Formula, Space group, Method, Remark, Result
ordered Mg0.625Hg0.375, P6_3/mcm, GGA-PBE, doubtful, average DOS within approximately ±0.4 eV of the Fermi level 0.315 states/eV per atom
TlZnScC2, P-4m2, GGA-PBE, doubtful, average DOS within approximately ±0.2 eV of the Fermi level 0.238 states/eV per atom